Computed values

| crystal | space group | theory | α_L (directional mean, 300 K, PBEsol) [ppm/K] | DFT-PBEsol average linear TEC in the range 300–1000 K [ppm/K] | GGA-PBEsol mean Grüneisen coefficient at 300 K | thermal pressure coefficient αK_T at 300 K (PBEsol) [MPa/K] |
|---|---|---|---|---|---|---|
| LaGe | Pnma | PBEsol, quasi-harmonic to first order | 11.0 | 11.4 | 1.43 | 2.27 |